Simulation summary

DFT-HSE06 gives a F atom occupying a Se lattice site in Cu2In2Se3S (C2, #5) (at (0, 0.77, 0), Wyckoff 2a) a transition level above valence band (+1/0) of 0.88 eV and a transition level below conduction band (+1/0) of 0.00 eV.